- amorphous In-Ga-O with In:Ga = 2:1, O atom (bonded to 2 In and 1 Ga; 3.68 Å from the defect) at an O vacancy holding two H (charge +2; as one H on metal and a hydroxyl; the missing O was bonded to 2 In and 2 Ga; nearest metals Ga at 1.8 Å, Ga at 1.9 Å, In at 2.7 Å, In at 3.2 Å and Ga at 3.5 Å): HSE06 on r2SCAN geometries (remark: such values missed their lab check; a learned potential made the glass; includes a lasting rearrangement of the glass) C_Q(¹⁷O) 5.67 MHz
- amorphous In-Zn oxide (In:Zn = 2:1), O atom (bonded to 3 In and 1 Zn at 2.04 to 2.21 Å), defect-free, quenched sample 5: r2SCAN with semicore states (remark: such values missed their lab check; a learned potential made the glass) C_Q(¹⁷O) 1.26 MHz
- amorphous Ga-Zn-O with Ga:Zn = 2:1, O atom (bonded to 2 Ga and 1 Zn; 3.02 Å from the defect) at an O vacancy holding one H (charge +1; as H on metal; the missing O was bonded to 3 Ga; nearest metals Ga at 1.7 Å, Ga at 2.1 Å, Ga at 3.0 Å, Ga at 3.0 Å and Zn at 3.1 Å): DFT (r2SCAN) (remark: such values missed their lab check; a learned potential made the glass) C_Q(¹⁷O) 5.87 MHz, quadrupolar asymmetry parameter η_Q 0.37
- amorphous Ga-Zn-O with Ga:Zn = 5:1, O atom (bonded to 3 Ga; 3.19 Å from the defect) at an O vacancy (charge +2; the missing O was bonded to 3 Ga; nearest metals Ga at 1.9 Å, Ga at 2.6 Å, Ga at 2.8 Å, Ga at 3.0 Å and Ga at 3.0 Å): DFT (r2SCAN) (remark: such values missed their lab check; a learned potential made the glass; includes a lasting rearrangement of the glass) C_Q(¹⁷O) 5.03 MHz, quadrupolar asymmetry parameter η_Q 0.56
- amorphous In-Ga-Zn oxide (In:Ga:Zn = 3:1:1), O atom (bonded to 4 In; 3.40 Å from the defect) at an O vacancy (charge +2; the missing O was bonded to 2 In and 1 Ga; nearest metals Ga at 2.1 Å, In at 2.2 Å, In at 2.3 Å, In at 3.1 Å and Zn at 3.4 Å): DFT (r2SCAN) (remark: such values missed their lab check; a learned potential made the glass) C_Q(¹⁷O) 2.86 MHz, quadrupolar asymmetry parameter η_Q 0.62
- amorphous multicomponent oxide with In, Ga and Zn cations in a mole ratio of 1:2:1, O atom (bonded to 1 In, 2 Ga and 1 Zn; 2.70 Å from the defect) at an O vacancy holding two H (charge 0; as two H on metals; the missing O was bonded to 2 In, 1 Ga and 1 Zn; nearest metals Zn at 2.1 Å, In at 2.2 Å, Ga at 2.3 Å, In at 2.4 Å and In at 3.3 Å): HSE06 on r2SCAN geometries (remark: such values missed their lab check; a learned potential made the glass) C_Q(¹⁷O) -2.91 MHz
- amorphous In-Zn-O with In:Zn = 5:1, O atom (bonded to 3 In and 1 Zn; 3.33 Å from the defect) at an O vacancy (charge +2; the missing O was bonded to 4 In; nearest metals In at 2.0 Å, In at 2.5 Å, In at 2.9 Å, In at 3.0 Å and Zn at 3.2 Å): LAK on r2SCAN geometries (remark: such values missed their lab check; a learned potential made the glass; includes a lasting rearrangement of the glass; the sign means little, as η is near 1) C_Q(¹⁷O) 1.38 MHz
- low-density a-InGaZnO4 (ρ = 5.24 g/cm³), O atom (bonded to 1 In, 1 Ga and 1 Zn; 3.43 Å from the defect) at an O vacancy (charge +2; the missing O was bonded to 1 In, 1 Ga and 1 Zn; nearest metals Zn at 1.8 Å, In at 2.3 Å, Ga at 2.5 Å, Ga at 3.5 Å and In at 4.0 Å): LAK on r2SCAN geometries (remark: such values missed their lab check; a learned potential made the glass; includes a lasting rearrangement of the glass) C_Q(¹⁷O) 5.02 MHz
- amorphous In-Zn-O with In:Zn = 1:2, O atom (neighbours Zn at 2.00 Å (which has 3 O), Zn at 2.02 Å (4 O), In at 2.11 Å (4 O), In at 2.31 Å (6 O); 2.66 Å from the defect) at an O vacancy (charge 0; the missing O was bonded to 2 In and 2 Zn; nearest metals In at 1.8 Å, Zn at 1.8 Å, Zn at 2.5 Å, In at 2.7 Å and Zn at 3.1 Å): HSE06 on r2SCAN geometries (remark: such values missed their lab check; a learned potential made the glass) C_Q(¹⁷O) -1.88 MHz, quadrupolar asymmetry parameter η_Q 0.40
- amorphous In-Ga-O with In:Ga = 1:1, O atom (bonded to 1 In and 2 Ga at 1.83 to 2.05 Å), defect-free, quenched sample 8: LAK on r2SCAN geometries (remark: such values missed their lab check; a learned potential made the glass) C_Q(¹⁷O) 4.14 MHz
- amorphous Ga-Zn-O with Ga:Zn = 1:1, O atom (bonded to 2 Ga and 1 Zn; 3.99 Å from the defect) at interstitial H (charge +1; as a hydroxyl; nearest metals Ga at 2.3 Å, Ga at 2.3 Å, Zn at 2.4 Å, Ga at 2.7 Å and Zn at 3.0 Å): LAK on r2SCAN geometries (remark: such values missed their lab check; a learned potential made the glass; includes a lasting rearrangement of the glass) C_Q(¹⁷O) 3.95 MHz
- amorphous multicomponent oxide with In, Ga and Zn cations in a mole ratio of 4:1:1, O atom (bonded to 4 In at 2.13 to 2.40 Å), defect-free, quenched sample 6: LAK on r2SCAN geometries (remark: such values missed their lab check; a learned potential made the glass) C_Q(¹⁷O) -1.60 MHz
- amorphous In-Zn-O with In:Zn = 1:5, O atom (bonded to 1 In and 2 Zn; 2.81 Å from the defect) at an O vacancy (charge 0; the missing O was bonded to 1 In and 3 Zn; nearest metals Zn at 1.7 Å, Zn at 1.7 Å, Zn at 1.7 Å, In at 2.5 Å and In at 3.4 Å): HSE06 on r2SCAN geometries (remark: such values missed their lab check; a learned potential made the glass) C_Q(¹⁷O) 3.67 MHz
- amorphous multicomponent oxide with In, Ga and Zn cations in a mole ratio of 10:1:1, O atom (bonded to 2 In and 1 Zn at 2.02 to 2.12 Å), defect-free, quenched sample 6: LAK on r2SCAN geometries (remark: such values missed their lab check; a learned potential made the glass) C_Q(¹⁷O) 2.55 MHz
- amorphous multicomponent oxide with In, Ga and Zn cations in a mole ratio of 2:3:1, O atom (bonded to 3 In; 1.81 Å from the defect) at interstitial H (charge -1; as a hydroxyl; nearest metals In at 2.6 Å, In at 2.7 Å, In at 2.7 Å, In at 2.8 Å and In at 2.9 Å): DFT (r2SCAN) (remark: such values missed their lab check; a learned potential made the glass; it may ionize in a larger cell; metals trap two of the electrons, and in HSE06 such forms are almost never as stable as charge +1; includes a lasting rearrangement of the glass) C_Q(¹⁷O) 3.75 MHz, quadrupolar asymmetry parameter η_Q 0.89
- amorphous multicomponent oxide with In, Ga and Zn cations in a mole ratio of 3:2:1, O atom (bonded to 1 Ga and 2 Zn; 3.09 Å from the defect) at an O vacancy (charge +2; the missing O was bonded to 3 In and 1 Zn; nearest metals In at 2.3 Å, In at 2.3 Å, Zn at 2.5 Å, In at 2.5 Å and Ga at 3.4 Å): DFT (r2SCAN) (remark: such values missed their lab check; a learned potential made the glass; includes a lasting rearrangement of the glass) C_Q(¹⁷O) 5.60 MHz, quadrupolar asymmetry parameter η_Q 0.42